## Ti2V3C5 [C2/m]
r²SCAN results
bulk modulus: 298 GPa

## Co6FeNi [No. 225]
r²SCAN results
bulk modulus: 206 GPa